* CF2 adsorbed on amorphous SiO2 with 4.1 F per nm², coverage 0.69 per nm², reacted: its C on 1 O and 1 Si, inserted into a surface bond, and in the surface 1 Si-O bond opened: rev-vdW-DF2//r2SCAN+rVV10 (remark: not checked against measurements; one small patch, and a learned potential made the glass; the surface is metastable, as it has a lower form; other products may be lower) reactive adsorption energy from the gas (negative if exothermic) -1.56 eV